Calculated properties

| formula | symmetry | system | theory | remark | result |
|---|---|---|---|---|---|
| ZnSrC2O6 | R-3 | - | GGA-PBEsol | - | orientationally averaged electronic relative permittivity ε_r,∞ 3.055; orientationally averaged refractive index in the long-wavelength limit 1.748 |
| InNi2TiZrSb | Fdd2 | - | PET-OMat-S (machine-learned potential) | - | Voigt–Reuss–Hill shear modulus 65.27 GPa; VRH Young's modulus 165.0 GPa; highest zone-center phonon frequency of the computed cell 246.4 cm^-1; ΔH_mix relative to Ti2Ni2InSb (I-42d) and Zr2Ni2InSb (I-42d) 15.33 meV per atom; ν (Hill average) 0.264; polycrystalline longitudinal sound velocity 5.245 km s⁻¹ |
| GaFeMn2C | P4/mmm | neutral antisite iron on the gallium sublattice, supercell of 30 atoms | HSE06 | - | DOS near E_F (about ±0.4 eV) 0.254 states/eV per atom; spin polarization around the Fermi energy -25.23 %; total spin moment m_s of the cell 58.52 Bohr magnetons; largest atomic spin magnetic moment 3.465 Bohr magnetons |
| NbPt2 | Immm | In substituting for Nb, 1 in 9 | GGA-PBEsol | - | DOS near E_F (about ±0.4 eV) 0.586 states/eV per atom |
| MnSc2Mg2S6 | - | (110) surface slab, thickness: approx. 10 Å, indexing: ordered cell, substitution: Te for outermost S | mBEEF | - | EA 4.4 eV |
| SnPb2SSe2 | P-3m1 | - | HISS | doubtful | direction-averaged hole mass m_h (harmonic mean) 0.109 m_0 |
| (101)-oriented Ag2AuMg3 surface | P4/mmm | thickness t = 9.3 Å | optB86b-vdW | - | WF 3.8 eV |
| (11-20)-oriented Sn2Pd4ScY surface | R-3m | thickness t = 9.3 Å | r²SCAN+SOC | - | theoretical E_g 0.0 eV |
| K2CdSiTe4 | - | (100) film, about 13 Å thick (on the ordered crystal's own axes), with S for the outermost Te | HSE06 | - | theoretical E_g 2.5 eV |
| GaNbHf2 | P4/mmm | - | PET-MAD-S 1.6 (machine-learned potential) | - | V/N 19 Å3/atom |
| (110)-oriented Zn2ScLa surface | P4/mmm | thickness t = 4.9 Å | AM05 | - | DOS near E_F (about ±0.2 eV) 1.318 states/eV per atom |
| USb2O6 | C2/m | neutral vacant oxygen site (next to 1 U), supercell of 36 atoms | MS-PBEl | - | total spin moment m_s of the cell 2 Bohr magnetons; largest atomic spin magnetic moment 1.408 Bohr magnetons |
| ordered Mo0.5W1.5Sb3 | Cm | - | r²SCAN | - | density 10.69 g/cm³; avg. NN distance r_NN 2.730 Å; cell parameter a 14.73 Å; cell length b 3.401 Å; c lattice constant 10.59 Å; β angle of the conventional unit cell 126.3 degrees |
| K2ZrTaO6 | Fm-3m | - | r²SCAN | - | DOS near E_F (about ±0.4 eV) 0.477 states/eV per atom |
| Ge5Si2C | Cmm2 | neutral Ge vacancy (site 3 of 3), 32-atom cell | r²SCAN | - | mean radial displacement of the defect's first coordination shell (positive outward) -0.348 Å; max. displacement of host atoms 0.468 Å |
| Ni6ZrGe6 | P-31m | - | HSE06 | - | DOS near E_F (about ±0.4 eV) 0.429 states/eV per atom |
| monoclinic BiBaO3 | C2/m | titanium substitutional on bismuth (site 2 of 2), 1 of 6 replaced | GGA-PBEsol | - | DOS near E_F (about ±0.4 eV) 0.129 states/eV per atom |
| AlPd6La2 | - | (10-10) surface slab, around 10 Å in thickness, indices relative to the ordered structure's axes | GGA-PBEsol | - | cell parameter a 5.721 Å; cell length b 5.854 Å; avg. NN distance r_NN 2.557 Å; distance between the outermost atomic planes 8.149 Å |
| Na2CsH3 | Immm | calcium substitutional on sodium, 1 of 18 replaced | r²SCAN+rVV10 | - | theoretical widest gap in the density of states around E_F 3.017 eV; theoretical E_gap (HOMO-LUMO) 0.000 eV |
| Ga2Sr2Ge | C2/m | - | GGA-PBEsol | - | enthalpy of formation -0.5 eV atom⁻¹ |
| Al | Fm-3m | neutral N interstitial, 27-atom cell | r²SCAN | doubtful: the k-mesh, or the interpolation on it, may be too coarse | DOS near E_F (about ±0.4 eV) 0.348 states/eV per atom |
| BiZn4Sr4As3F4 | I4mm | - | HSE06 | - | theoretical E_g 1.2 eV |
| Sc5TiIn6 | Immm | (001) surface, 19.9 Å film | GGA-PBEsol | - | DOS near E_F (about ±0.2 eV) 0.829 states/eV per atom; spin polarization around the Fermi energy 15.26 %; largest atomic spin magnetic moment 1.149 Bohr magnetons |
| ScOF | P41212 | chlorine substitutional on oxygen, x_Cl = 12.5% | r²SCAN+D3(BJ)-ATM | - | total spin moment m_s of the cell 1 Bohr magnetons; largest atomic spin magnetic moment 0.296 Bohr magnetons |